DFT results

zirconium ruthenium germanide (ZrRu2Ge2) (I4/mmm) was studied in DFT (r2SCAN), where its volume equals 17 Å³/atom.
Within PET-OMAD-S (machine-learned potential), intermetallic LaAgIn3 (I4mm) is found to have a volume of 25 Å³/atom.
chalcopyrite MgSnSb2 was studied in DFT (r2SCAN), where its volume equals 35 Å³/atom.
intermetallic Mn2FeAl (P4/mmm) was studied in DFT (PBEsol), where its volume equals 12 Å³/atom.
Within DFT (PBEsol), intermetallic HfFeZn2Ag2 (Imm2) ((1,1) superlattice) is found to have a volume of 16 Å³/atom.
Within PET-OMAD-S (machine-learned potential), intermetallic Ta2Pd5Ir5 (P2/c) ((2,2) superlattice) is found to have a volume of 15 Å³/atom.
ordered AgZnIn0.5Ga0.5 (Pm) was studied in HSEsol, where its volume equals 17 Å³/atom.
Ta3W3Au2 (R32) (1 + 1 superlattice) was studied in HISS, where its volume equals 17 Å³/atom.
cerium tin oxide (CeSnO4) (R-3m) ((2,2) superlattice) was studied in PET-OMat-S (machine-learned potential), where its volume equals 13 Å³/atom.
Within PET-MAD-S 1.6 (machine-learned potential), ordered Hf2In0.5Ga0.5C (R-3m) ((2,2) superlattice) is found to have a volume of 17 Å³/atom.
Zr2CuAsP (P3m1) ((4,4) superlattice) was studied in DFT (r2SCAN), where its volume equals 17 Å³/atom.
intermetallic Ag4PtAu (P-3m1) ((4,4) superlattice) was studied in DFT (PBEsol), where its volume equals 16 Å³/atom.
Within DFT (PBEsol), intermetallic Co3Ni (C2/m) is found to have a volume of 10 Å³/atom.
Sr2La2LiCuS2Te4 (C2/m) ((2,2) superlattice) was studied in PET-OMat-S (machine-learned potential), where its volume equals 29 Å³/atom.
Within DFT (PBEsol), ordered Ba0.5Ca0.5O2 (Cmme) ((2,2) superlattice) is found to have a volume of 14 Å³/atom.
CoCuAuNi2 (Pmn21) (2 + 2 superlattice) was studied in MACE-MPA-0 (machine-learned potential), where its volume equals 13 Å³/atom.